We ran r²SCAN + Boltzmann transport with a constant mean free path on Zr2InN [P63/mmc] (r2SCAN structure) (remark: this method missed its lab check) and found that its ordinary low-field Hall coefficient R$_H$ for B ∥ a at 295 K (negative for electrons) is -2.55 ×10⁻¹⁰ m³/C, its low-field ordinary Hall coefficient R$_H$ at 295 K for B ∥ c is -4.98 ×10⁻¹⁰ m³/C and its 295 K ordinary Hall coeff. (low field, avg. over directions, − for electrons, + for holes) is -3.36 ×10⁻¹⁰ m³/C. We ran r²SCAN + Boltzmann transport with a constant relaxation time on Ag$_3$BO$_3$ (silver orthoborate) [R32] (r²SCAN geometry) (remark: this method missed its lab check on Hall coefficients for a constant mean free path; the lattice has imaginary phonons at 295 K in one or more functionals; a component's sign depends on the scattering that is assumed) and found that its ordinary low-field Hall coefficient R$_H$ for B ∥ a at 295 K (negative for electrons) is -115 ×10⁻¹⁰ m³/C, its low-field ordinary Hall coefficient R$_H$ at 295 K for B ∥ c is -150 ×10⁻¹⁰ m³/C and its 295 K ordinary Hall coeff. (low field, avg. over directions, − for electrons, + for holes) is -126 ×10⁻¹⁰ m³/C. We ran r²SCAN + Boltzmann transport with a constant mean free path on V$_3$Ga$_2$N [P4$_1$32] (r²SCAN geometry) (remark: this method missed its lab check; a lower, magnetic state may exist; the mean Hall coefficient's sign depends on the scattering that is assumed; the bands' parts of the mean Hall coefficient nearly cancel, so unequal scattering could change even its sign) and found that its low-field ordinary Hall constant at 295 K (positive if hole-like) is 0.291 ×10⁻¹⁰ m³/C. We ran r²SCAN + SOC + Boltzmann transport with a constant mean free path on La$_{10}$Si$_8$O$_3$ [P6/mmm] (r²SCAN geometry) (remark: the same calculation in r2SCAN missed its lab check) and found that its ordinary low-field Hall coefficient R$_H$ for B ∥ a at 295 K (negative for electrons) is 1.41 ×10⁻¹⁰ m³/C, its low-field ordinary Hall coefficient R$_H$ at 295 K for B ∥ c is -6.13 ×10⁻¹⁰ m³/C and its 295 K ordinary Hall coeff. (low field, avg. over directions, − for electrons, + for holes) is -1.11 ×10⁻¹⁰ m³/C.